DFT results

bulk MnCl2 (R-3m), etch reaction MnCl2(s) + 2 HCOOH(g) → Mn(HCOO)2(g) + 2 HCl(g) by RPBE//r²SCAN+rVV10 (remark: only r2SCAN+rVV10 has a lab check's verdict) → net reaction energy per atom removed 1.49 eV
Ni2Al3 (P-3m1), Cd_Al defect, lowest-energy inequivalent site, rich limits bounded by the elemental phases or spontaneous vacancy formation, competing compounds not considered by DFT-r2SCAN (remark: not checked against measurements) → dissolution energy of Cd from bulk Cd (Ni-rich) 0.49 eV, dissolution energy of Cd from bulk Cd (Al-rich) 1.56 eV